Relaxed structures from a DFT study of interstitial Li at the intrinsic stacking fault on (111) in C (Fd-3m)

They can include metastable forms, forms that only their symmetry keeps from distorting, and reference structures, such as a clean host or a free molecule. Many lattices were held, and may come from another functional. Learned potentials proposed many of the starting structures, and made any amorphous part.

A periodic cell with the fault and a point defect at one site (264 C and 1 Li atoms, charge +1), relaxed in r2SCAN:
265
Lattice="7.5537 -4.3611 0 0 8.7223 0 0 0 22.6721" pbc="T T T"
C 3.777 -2.18 1.512
C 6.295 -2.18 1.512
C 0 0 1.512
C 2.518 0 1.512
C 5.036 0 1.512
C 1.259 2.181 1.512
C 3.777 2.181 1.512
C 6.295 2.181 1.512
C 0 4.361 1.512
C 2.518 4.362 1.512
C 5.036 4.361 1.512
C 1.259 6.542 1.512
C 5.036 -2.907 2.025
C 1.259 -0.726 2.025
C 3.777 -0.726 2.025
C 6.295 -0.727 2.025
C 0 1.454 2.025
C 2.518 1.454 2.025
C 5.036 1.454 2.025
C 1.259 3.635 2.025
C 3.777 3.634 2.025
C 6.295 3.635 2.025
C 0 5.815 2.025
C 2.518 5.815 2.025
C 5.036 -2.907 3.566
C 1.259 -0.726 3.566
C 3.777 -0.727 3.566
C 6.295 -0.727 3.566
C 0 1.454 3.566
C 2.518 1.454 3.566
C 5.036 1.454 3.566
C 1.259 3.634 3.566
C 3.777 3.635 3.566
C 6.295 3.635 3.566
C 0 5.815 3.566
C 2.518 5.815 3.566
C 6.295 -3.634 4.079
C 2.518 -1.453 4.078
C 5.036 -1.453 4.079
C 1.259 0.727 4.079
C 3.777 0.727 4.079
C 6.295 0.727 4.079
C 0 2.907 4.078
C 2.518 2.908 4.079
C 5.036 2.908 4.078
C 1.259 5.088 4.079
C 3.777 5.088 4.078
C 0 7.269 4.079
C 6.295 -3.634 5.62
C 2.518 -1.453 5.619
C 5.035 -1.453 5.619
C 1.259 0.727 5.62
C 3.778 0.727 5.619
C 6.295 0.726 5.619
C 0 2.907 5.619
C 2.519 2.908 5.619
C 5.036 2.908 5.619
C 1.259 5.087 5.619
C 3.776 5.089 5.619
C 0 7.268 5.62
C 3.776 -2.18 6.131
C 6.294 -2.18 6.132
C 0 0 6.134
C 2.519 0.001 6.132
C 5.036 0 6.133
C 1.26 2.181 6.132
C 3.778 2.182 6.132
C 6.295 2.18 6.132
C 0 4.36 6.131
C 2.518 4.361 6.133
C 5.035 4.362 6.132
C 1.259 6.541 6.132
C 3.774 -2.179 7.671
C 6.292 -2.178 7.673
C 0 0 7.676
C 2.522 0.002 7.673
C 5.036 0 7.674
C 1.262 2.183 7.673
C 3.78 2.182 7.671
C 6.294 2.177 7.672
C 0 4.358 7.671
C 2.518 4.361 7.674
C 5.033 4.363 7.672
C 1.26 6.538 7.672
C 5.029 -2.903 8.182
C 1.263 -0.729 8.183
C 3.778 -0.726 8.189
C 6.294 -0.726 8.189
C 0 1.458 8.183
C 2.525 1.458 8.182
C 5.036 1.453 8.189
C 1.26 3.635 8.189
C 3.777 3.635 8.189
C 6.292 3.633 8.183
C 0 5.807 8.182
C 2.518 5.814 8.189
C 5.013 -2.894 9.721
C 1.283 -0.74 9.717
C 3.779 -0.724 9.732
C 6.292 -0.726 9.731
C 0 1.481 9.717
C 2.541 1.467 9.721
C 5.037 1.451 9.731
C 1.263 3.635 9.731
C 3.775 3.637 9.731
C 6.272 3.621 9.717
C 0 5.789 9.721
C 2.517 5.812 9.731
C 6.24 -3.602 10.225
C 1.314 0.759 10.225
C 0 7.206 10.225
C 2.527 -1.459 10.253
C 5.032 -1.447 10.253
C 3.785 0.728 10.253
C 6.292 0.72 10.253
C 0 2.918 10.253
C 2.523 2.914 10.253
C 5.027 2.903 10.253
C 1.262 5.081 10.253
C 3.77 5.089 10.253
Li 0 0 11.039
C 6.239 -3.602 11.848
C 2.527 -1.459 11.821
C 5.032 -1.447 11.821
C 3.785 0.728 11.821
C 6.292 0.72 11.821
C 1.315 0.759 11.848
C 0 2.918 11.821
C 2.523 2.914 11.821
C 5.027 2.903 11.821
C 1.263 5.081 11.821
C 3.77 5.089 11.821
C 0 7.205 11.848
C 3.78 -0.724 12.346
C 6.292 -0.726 12.346
C 5.038 1.451 12.346
C 1.263 3.635 12.346
C 3.775 3.638 12.346
C 2.517 5.812 12.346
C 5.013 -2.894 12.356
C 1.283 -0.74 12.36
C 0 1.481 12.36
C 2.542 1.468 12.356
C 6.272 3.621 12.36
C 0 5.788 12.356
C 5.029 -2.903 13.918
C 1.263 -0.729 13.918
C 3.778 -0.725 13.912
C 6.294 -0.727 13.912
C 0.001 1.458 13.918
C 2.525 1.458 13.918
C 5.037 1.453 13.912
C 1.261 3.634 13.912
C 3.777 3.636 13.912
C 6.292 3.633 13.918
C 0 5.807 13.918
C 2.517 5.814 13.912
C 6.292 -3.632 14.431
C 2.521 -1.455 14.432
C 5.035 -1.451 14.432
C 1.262 0.729 14.43
C 3.78 0.727 14.432
C 6.294 0.725 14.432
C 0.001 2.91 14.432
C 2.52 2.91 14.432
C 5.034 2.906 14.432
C 1.26 5.086 14.432
C 3.775 5.088 14.432
C 0 7.266 14.43
C 6.295 -3.634 15.971
C 2.519 -1.454 15.971
C 5.036 -1.453 15.972
C 1.26 0.727 15.97
C 3.778 0.727 15.971
C 6.295 0.726 15.971
C 0.001 2.909 15.971
C 2.519 2.908 15.971
C 5.036 2.907 15.971
C 1.26 5.087 15.971
C 3.776 5.088 15.972
C 0.001 7.268 15.971
C 3.777 -2.18 16.484
C 6.295 -2.18 16.484
C 0.001 0 16.483
C 2.519 0 16.483
C 5.036 0 16.485
C 1.26 2.181 16.484
C 3.777 2.181 16.484
C 6.295 2.18 16.484
C 0 4.362 16.484
C 2.518 4.361 16.485
C 5.036 4.361 16.484
C 1.26 6.541 16.484
C 3.777 -2.18 18.025
C 6.295 -2.18 18.024
C 0.001 0 18.024
C 2.518 0 18.024
C 5.036 0 18.025
C 1.26 2.181 18.024
C 3.777 2.181 18.025
C 6.295 2.181 18.024
C 0 4.362 18.025
C 2.518 4.361 18.025
C 5.036 4.361 18.024
C 1.259 6.542 18.024
C 5.036 -2.907 18.537
C 1.259 -0.727 18.537
C 3.777 -0.727 18.537
C 6.295 -0.727 18.537
C 0.001 1.454 18.537
C 2.518 1.454 18.537
C 5.036 1.454 18.537
C 1.259 3.635 18.537
C 3.777 3.634 18.537
C 6.295 3.635 18.537
C 0 5.815 18.537
C 2.518 5.815 18.537
C 5.036 -2.907 20.078
C 1.259 -0.726 20.078
C 3.777 -0.727 20.078
C 6.295 -0.727 20.078
C 0 1.454 20.078
C 2.518 1.454 20.078
C 5.036 1.454 20.078
C 1.259 3.635 20.078
C 3.777 3.635 20.078
C 6.295 3.635 20.078
C 0 5.815 20.078
C 2.518 5.815 20.078
C 6.295 -3.634 20.59
C 2.518 -1.453 20.59
C 5.036 -1.453 20.59
C 1.259 0.727 20.59
C 3.777 0.727 20.59
C 6.295 0.727 20.591
C 0 2.908 20.591
C 2.518 2.908 20.59
C 5.036 2.908 20.59
C 1.259 5.088 20.591
C 3.777 5.088 20.59
C 0 7.269 20.59
C 6.295 -3.634 22.131
C 2.518 -1.453 22.131
C 5.036 -1.453 22.131
C 1.259 0.727 22.131
C 3.777 0.727 22.131
C 6.295 0.727 22.131
C 0 2.908 22.131
C 2.518 2.908 22.131
C 5.036 2.908 22.131
C 1.259 5.088 22.131
C 3.777 5.088 22.131
C 0 7.269 22.131
C 3.777 -2.18 22.643
C 6.295 -2.18 22.644
C 0 0 22.644
C 2.518 0 22.644
C 5.036 0 22.644
C 1.259 2.181 22.644
C 3.777 2.181 22.644
C 6.295 2.181 22.644
C 0 4.361 22.644
C 2.518 4.362 22.644
C 5.036 4.361 22.644
C 1.259 6.542 22.644

A periodic cell with the fault and a point defect at one site (264 C and 1 Li atoms, charge +1), relaxed in r2SCAN:
265
Lattice="7.5537 -4.3611 0 0 8.7223 0 0 0 22.6721" pbc="T T T"
C 6.266 -2.164 1.499
C 2.555 -0.021 1.481
C 5.039 0.003 1.509
C 7.549 0.001 1.509
C 1.259 2.223 1.481
C 3.806 2.197 1.499
C 6.296 2.176 1.509
C 7.518 4.34 1.481
C 2.523 4.362 1.509
C 5.033 4.364 1.509
C 1.259 6.508 1.498
C 3.776 6.537 1.509
C 7.485 -2.868 1.999
C 3.789 -0.734 2.025
C 6.29 -0.719 2.027
C 7.55 1.445 2.027
C 2.587 1.493 1.999
C 5.046 1.454 2.027
C 1.259 3.648 2.025
C 3.782 3.642 2.027
C 6.284 3.627 2.025
C 2.522 5.806 2.027
C 5.026 5.815 2.027
C 1.259 7.916 1.999
Li 1.259 0.727 2.545
C 7.516 -2.886 3.604
C 3.777 -0.727 3.573
C 6.29 -0.722 3.574
C 7.552 1.446 3.574
C 2.556 1.475 3.604
C 5.043 1.456 3.574
C 1.259 3.633 3.573
C 3.783 3.639 3.574
C 6.296 3.634 3.573
C 2.52 5.807 3.574
C 5.029 5.817 3.574
C 1.259 7.952 3.605
C 5.034 -1.453 4.091
C 7.547 -1.443 4.098
C 3.79 0.727 4.098
C 6.295 0.727 4.091
C 2.525 2.919 4.098
C 5.038 2.908 4.091
C 7.548 2.896 4.098
C 1.259 5.085 4.091
C 3.777 5.088 4.091
C 6.282 5.088 4.098
C 2.525 7.256 4.098
C 1.259 0.727 4.174
C 5.035 -1.453 5.635
C 7.552 -1.45 5.64
C 3.782 0.726 5.64
C 6.295 0.726 5.635
C 2.52 2.911 5.64
C 5.037 2.908 5.635
C 7.551 2.903 5.641
C 1.259 5.087 5.635
C 3.777 5.088 5.635
C 6.291 5.088 5.64
C 2.521 7.264 5.641
C 1.259 0.727 5.671
C 3.779 -2.182 6.152
C 6.293 -2.18 6.151
C 2.524 -0.004 6.159
C 5.038 -0.001 6.151
C 1.259 2.187 6.159
C 3.779 2.181 6.151
C 6.294 2.179 6.151
C 0 4.363 6.151
C 2.519 4.363 6.151
C 5.034 4.36 6.151
C 7.548 4.358 6.159
C 1.259 6.539 6.151
C 3.778 -2.181 7.693
C 6.294 -2.18 7.692
C 2.521 -0.001 7.696
C 5.037 0 7.692
C 1.259 2.183 7.696
C 3.778 2.181 7.692
C 6.295 2.18 7.693
C 0 4.362 7.692
C 2.518 4.362 7.692
C 5.035 4.361 7.692
C 7.551 4.36 7.697
C 1.259 6.541 7.692
C 5.036 -2.908 8.206
C 1.259 -0.728 8.207
C 3.779 -0.728 8.207
C 6.295 -0.727 8.205
C -0.001 1.454 8.207
C 2.519 1.454 8.207
C 5.036 1.453 8.206
C 1.259 3.636 8.207
C 3.777 3.635 8.205
C 6.293 3.633 8.207
C 0 5.815 8.206
C 2.519 5.815 8.206
C 5.036 -2.907 9.745
C 1.259 -0.727 9.745
C 3.778 -0.727 9.745
C 6.295 -0.727 9.744
C 0 1.454 9.745
C 2.519 1.454 9.745
C 5.036 1.454 9.745
C 1.259 3.635 9.745
C 3.777 3.634 9.744
C 6.295 3.634 9.745
C 0 5.815 9.745
C 2.519 5.815 9.745
C 6.295 -3.634 10.262
C 2.519 -1.454 10.262
C 5.037 -1.454 10.262
C 1.26 0.727 10.261
C 3.778 0.727 10.262
C 6.295 0.727 10.261
C 0 2.908 10.261
C 2.519 2.908 10.262
C 5.036 2.907 10.262
C 1.26 5.088 10.262
C 3.777 5.088 10.261
C 0 7.268 10.262
C 6.295 -3.634 11.824
C 2.518 -1.454 11.823
C 5.036 -1.454 11.823
C 1.26 0.727 11.823
C 3.777 0.727 11.824
C 6.295 0.727 11.823
C 0 2.908 11.823
C 2.519 2.908 11.823
C 5.036 2.908 11.823
C 1.26 5.088 11.823
C 3.777 5.088 11.823
C 0.001 7.269 11.823
C 5.036 -2.907 12.344
C 1.259 -0.727 12.344
C 3.777 -0.727 12.344
C 6.295 -0.727 12.344
C 0.001 1.454 12.344
C 2.518 1.454 12.344
C 5.036 1.454 12.344
C 1.259 3.635 12.344
C 3.777 3.635 12.344
C 6.295 3.634 12.344
C 0.001 5.815 12.344
C 2.518 5.815 12.344
C 5.036 -2.907 13.906
C 1.26 -0.726 13.906
C 3.777 -0.727 13.906
C 6.295 -0.727 13.906
C 0.001 1.454 13.906
C 2.518 1.454 13.906
C 5.036 1.454 13.906
C 1.259 3.634 13.906
C 3.777 3.634 13.906
C 6.295 3.635 13.906
C 0 5.815 13.906
C 2.518 5.815 13.906
C 6.295 -3.634 14.422
C 2.518 -1.454 14.423
C 5.036 -1.454 14.423
C 1.26 0.727 14.423
C 3.777 0.727 14.422
C 6.295 0.727 14.422
C 0.001 2.908 14.423
C 2.518 2.908 14.423
C 5.036 2.908 14.423
C 1.259 5.088 14.422
C 3.777 5.088 14.423
C 0.001 7.269 14.423
C 6.295 -3.634 15.961
C 2.518 -1.454 15.961
C 5.036 -1.454 15.961
C 1.259 0.727 15.961
C 3.777 0.727 15.961
C 6.295 0.727 15.961
C 0.001 2.907 15.961
C 2.518 2.908 15.961
C 5.036 2.907 15.961
C 1.259 5.088 15.961
C 3.777 5.088 15.961
C 0.001 7.269 15.961
C 3.777 -2.18 16.474
C 6.295 -2.181 16.474
C 0.001 0 16.474
C 2.518 0 16.474
C 5.036 0 16.474
C 1.26 2.181 16.474
C 3.777 2.181 16.474
C 6.295 2.181 16.474
C 0.001 4.361 16.474
C 2.518 4.361 16.474
C 5.036 4.361 16.473
C 1.259 6.542 16.474
C 3.777 -2.18 18.013
C 6.295 -2.18 18.014
C 0 0 18.014
C 2.518 0 18.014
C 5.036 0 18.013
C 1.259 2.181 18.014
C 3.777 2.181 18.014
C 6.295 2.181 18.013
C 0 4.361 18.013
C 2.518 4.361 18.013
C 5.036 4.361 18.013
C 1.259 6.542 18.014
C 5.036 -2.907 18.526
C 1.259 -0.727 18.526
C 3.777 -0.727 18.526
C 6.295 -0.727 18.526
C 0.001 1.454 18.527
C 2.518 1.454 18.527
C 5.037 1.454 18.526
C 1.259 3.634 18.526
C 3.778 3.635 18.526
C 6.295 3.634 18.526
C 0 5.815 18.526
C 2.518 5.815 18.526
C 5.035 -2.907 20.066
C 1.259 -0.728 20.067
C 3.777 -0.727 20.066
C 6.294 -0.726 20.066
C 0 1.454 20.067
C 2.519 1.454 20.067
C 5.037 1.454 20.066
C 1.259 3.634 20.065
C 3.778 3.635 20.066
C 6.295 3.634 20.066
C 0 5.814 20.066
C 2.518 5.814 20.066
C 6.294 -3.634 20.578
C 5.035 -1.453 20.578
C 7.553 -1.453 20.578
C 1.259 0.727 20.58
C 3.779 0.727 20.578
C 6.295 0.727 20.579
C 2.52 2.908 20.578
C 5.038 2.908 20.578
C 1.259 5.086 20.578
C 3.777 5.088 20.58
C 0 7.267 20.578
C 2.518 7.267 20.578
C 5.033 -1.452 22.118
C 7.55 -1.45 22.118
C 1.259 0.727 22.123
C 3.782 0.728 22.117
C 6.295 0.727 22.121
C 2.522 2.911 22.117
C 5.039 2.909 22.118
C 7.553 2.902 22.117
C 1.259 5.084 22.118
C 3.777 5.088 22.121
C 6.29 5.089 22.117
C 2.519 7.263 22.117
C 6.288 -2.177 22.629
C 2.525 -0.004 22.625
C 5.038 0.001 22.636
C 7.553 0.001 22.636
C 1.259 2.188 22.625
C 3.784 2.184 22.629
C 6.295 2.179 22.636
C 2.52 4.362 22.636
C 5.035 4.362 22.636
C 7.548 4.357 22.625
C 1.259 6.534 22.629
C 3.777 6.54 22.636

A periodic cell with the fault and a point defect at one site (264 C and 1 Li atoms, charge +1), relaxed in r2SCAN:
265
Lattice="7.5537 -4.3611 0 0 8.7223 0 0 0 22.6721" pbc="T T T"
C 3.777 -2.181 1.511
C 6.295 -2.18 1.511
C 0 0 1.511
C 2.518 0 1.511
C 5.036 0 1.511
C 1.259 2.181 1.511
C 3.777 2.181 1.511
C 6.295 2.181 1.511
C 0 4.361 1.511
C 2.518 4.361 1.511
C 5.036 4.361 1.511
C 1.259 6.542 1.511
C 5.036 -2.907 2.024
C 1.259 -0.727 2.024
C 3.777 -0.727 2.024
C 6.295 -0.727 2.024
C 0 1.454 2.024
C 2.518 1.454 2.024
C 5.036 1.454 2.024
C 1.259 3.634 2.024
C 3.777 3.634 2.024
C 6.295 3.634 2.024
C 0 5.815 2.024
C 2.518 5.815 2.024
C 5.036 -2.907 3.564
C 1.259 -0.727 3.565
C 3.777 -0.727 3.564
C 6.295 -0.727 3.565
C 0.001 1.454 3.565
C 2.518 1.454 3.564
C 5.036 1.454 3.565
C 1.26 3.634 3.564
C 3.777 3.634 3.564
C 6.295 3.634 3.565
C 0 5.815 3.564
C 2.518 5.815 3.565
C 6.295 -3.634 4.078
C 2.518 -1.454 4.077
C 5.036 -1.454 4.077
C 1.259 0.727 4.078
C 3.777 0.727 4.077
C 6.295 0.727 4.077
C 0.001 2.908 4.077
C 2.518 2.907 4.077
C 5.036 2.908 4.078
C 1.259 5.088 4.077
C 3.777 5.088 4.077
C 0.001 7.269 4.077
C 6.295 -3.634 5.618
C 2.518 -1.454 5.618
C 5.036 -1.454 5.618
C 1.259 0.727 5.618
C 3.777 0.727 5.618
C 6.295 0.727 5.618
C 0.001 2.907 5.618
C 2.518 2.907 5.618
C 5.036 2.908 5.618
C 1.259 5.088 5.618
C 3.777 5.088 5.618
C 0 7.269 5.618
C 3.777 -2.18 6.13
C 6.295 -2.18 6.131
C 0.001 0 6.131
C 2.519 0 6.131
C 5.036 0 6.13
C 1.26 2.181 6.131
C 3.777 2.181 6.131
C 6.295 2.181 6.131
C 0.001 4.361 6.131
C 2.518 4.361 6.13
C 5.036 4.361 6.131
C 1.259 6.542 6.131
C 3.777 -2.18 7.671
C 6.295 -2.18 7.672
C 0.001 0 7.673
C 2.519 0 7.672
C 5.036 0 7.67
C 1.26 2.181 7.672
C 3.778 2.181 7.671
C 6.295 2.18 7.672
C 0.001 4.361 7.671
C 2.518 4.361 7.67
C 5.036 4.361 7.672
C 1.26 6.541 7.672
C 5.036 -2.907 8.184
C 1.26 -0.727 8.185
C 3.778 -0.727 8.184
C 6.295 -0.726 8.184
C 0.001 1.455 8.185
C 2.519 1.454 8.184
C 5.036 1.453 8.184
C 1.26 3.635 8.184
C 3.776 3.635 8.184
C 6.295 3.634 8.185
C 0.001 5.814 8.184
C 2.519 5.814 8.184
C 5.034 -2.906 9.723
C 1.262 -0.728 9.725
C 3.78 -0.727 9.723
C 6.294 -0.724 9.723
C 0.001 1.457 9.725
C 2.521 1.455 9.723
C 5.035 1.452 9.723
C 1.261 3.637 9.723
C 3.775 3.634 9.723
C 6.293 3.633 9.725
C 0.001 5.812 9.723
C 2.52 5.813 9.723
C 6.292 -3.632 10.238
C 2.526 -1.457 10.237
C 5.037 -1.452 10.243
C 1.263 0.729 10.238
C 3.778 0.726 10.243
C 6.294 0.728 10.243
C 0.001 2.916 10.238
C 2.517 2.909 10.243
C 5.029 2.904 10.237
C 1.261 5.089 10.243
C 3.777 5.087 10.243
C 0.001 7.265 10.238
C 6.272 -3.62 11.795
C 2.542 -1.467 11.799
C 5.038 -1.45 11.809
C 1.283 0.741 11.795
C 3.78 0.724 11.809
C 6.292 0.727 11.809
C 0.001 2.935 11.799
C 2.517 2.911 11.809
C 5.013 2.894 11.799
C 1.263 5.088 11.809
C 3.775 5.085 11.809
C 0.001 7.242 11.795
C 5.027 -2.902 12.334
C 1.315 -0.759 12.307
C 3.785 -0.727 12.334
C 6.292 -0.719 12.334
C 5.032 1.448 12.334
C 0.001 1.519 12.307
C 2.527 1.459 12.334
C 1.263 3.642 12.334
C 3.77 3.634 12.334
C 6.239 3.602 12.307
C 0.001 5.805 12.334
C 2.523 5.809 12.334
Li 0.001 0 13.118
C 5.027 -2.902 13.902
C 1.314 -0.758 13.931
C 3.785 -0.727 13.903
C 6.292 -0.72 13.902
C 5.032 1.448 13.903
C 0 1.517 13.931
C 2.527 1.459 13.902
C 1.262 3.642 13.902
C 3.77 3.634 13.903
C 6.24 3.603 13.931
C 0 5.805 13.902
C 2.523 5.809 13.903
C 6.272 -3.62 14.438
C 2.542 -1.467 14.435
C 5.038 -1.45 14.424
C 1.283 0.741 14.438
C 3.779 0.724 14.424
C 6.292 0.727 14.424
C 0 2.935 14.434
C 2.517 2.911 14.424
C 5.013 2.894 14.435
C 1.263 5.088 14.424
C 3.775 5.086 14.424
C 0 7.242 14.438
C 6.292 -3.632 15.972
C 2.525 -1.457 15.973
C 5.036 -1.453 15.966
C 1.263 0.729 15.972
C 3.778 0.726 15.967
C 6.294 0.727 15.967
C 0 2.915 15.973
C 2.518 2.909 15.967
C 5.03 2.904 15.973
C 1.26 5.088 15.967
C 3.776 5.087 15.966
C 0 7.265 15.972
C 3.78 -2.182 16.484
C 6.294 -2.177 16.483
C 0 0 16.479
C 2.522 -0.001 16.483
C 5.036 0 16.481
C 1.26 2.184 16.483
C 3.774 2.179 16.484
C 6.292 2.178 16.483
C 0 4.365 16.484
C 2.518 4.361 16.481
C 5.033 4.36 16.483
C 1.262 6.54 16.483
C 3.778 -2.181 18.024
C 6.295 -2.18 18.023
C 0 0 18.022
C 2.519 0 18.023
C 5.036 0 18.022
C 1.259 2.182 18.023
C 3.776 2.18 18.024
C 6.294 2.18 18.023
C 0 4.363 18.024
C 2.518 4.361 18.022
C 5.035 4.361 18.023
C 1.26 6.541 18.023
C 5.036 -2.908 18.537
C 1.26 -0.727 18.535
C 3.778 -0.727 18.536
C 6.295 -0.726 18.536
C 0 1.454 18.535
C 2.518 1.454 18.537
C 5.035 1.453 18.536
C 1.259 3.635 18.536
C 3.776 3.634 18.536
C 6.295 3.634 18.535
C 0 5.815 18.537
C 2.519 5.815 18.536
C 5.036 -2.908 20.077
C 1.259 -0.727 20.076
C 3.777 -0.727 20.077
C 6.295 -0.726 20.077
C 0 1.454 20.076
C 2.518 1.454 20.077
C 5.036 1.454 20.077
C 1.259 3.635 20.077
C 3.777 3.634 20.077
C 6.295 3.635 20.076
C 0 5.815 20.077
C 2.518 5.815 20.076
C 6.295 -3.634 20.589
C 2.518 -1.454 20.589
C 5.036 -1.454 20.589
C 1.259 0.727 20.589
C 3.777 0.727 20.589
C 6.295 0.727 20.589
C 0 2.908 20.589
C 2.518 2.907 20.589
C 5.036 2.908 20.589
C 1.259 5.088 20.589
C 3.777 5.088 20.589
C 0 7.269 20.589
C 6.295 -3.634 22.13
C 2.518 -1.453 22.13
C 5.036 -1.454 22.13
C 1.259 0.727 22.13
C 3.777 0.727 22.13
C 6.295 0.727 22.13
C 0 2.908 22.13
C 2.518 2.908 22.13
C 5.036 2.908 22.13
C 1.259 5.088 22.13
C 3.777 5.088 22.13
C 0 7.269 22.13
C 3.777 -2.181 22.642
C 6.295 -2.18 22.643
C 0 0 22.643
C 2.518 0 22.643
C 5.036 0 22.643
C 1.259 2.181 22.643
C 3.777 2.181 22.642
C 6.295 2.181 22.643
C 0 4.361 22.642
C 2.518 4.361 22.643
C 5.036 4.361 22.643
C 1.259 6.542 22.643
